Computed values

Within r²SCAN, TiW₂Mn (F4̄3m) is found to have a ⟨V_Bader⟩(Ti) of 9.6 Å³, a ⟨V_Bader⟩(W) of 18.6 Å³ and a ⟨V_Bader⟩(Mn) of 12.9 Å³. Within r²SCAN, Ti₂SnN (R3m) is found to have an electric field gradient (EFG) Vzz at tin nuclei of -26.5 ×10²¹ V/m², a Sn quadrupolar asymmetry parameter ηQ of 0.00, an electric field gradient (EFG) Vzz at nitrogen nuclei of -0.15 ×10²¹ V/m², a N quadrupolar asymmetry parameter ηQ of 0.00, a N NQCC (absolute value) of 0.074 MHz and a position of the highest-frequency peak in the nitrogen NQR spectrum of 0.055 MHz. Within r2SCAN shifted to the HSE06 gap, NaTl₃Cr₂O₈ (P3̄m1) is found to have an absorption threshold for vertical transitions at α = 1 μm⁻¹ of 3.51 eV, a computed E_onset − Eg of 0.19 eV, an absorption threshold for vertical transitions at α = 10 μm⁻¹ of 3.78 eV, a 589 nm absorption coefficient due to k-conserving transitions of 0.00 per μm and a photovoltaic efficiency limit of a 0.5 μm film from direct optical transitions of 1.1 %. Na₃TbHo₂S₆ (C2/m) was studied in r²SCAN, where its E_form equals -2.15 eV atom⁻¹.